| crystal | space group | functional | ΔH_f [eV per atom] |
|---|---|---|---|
| CaGa2N2P2Si | Fmm2 | SevenNet-0 (machine-learned potential) | -0.5 |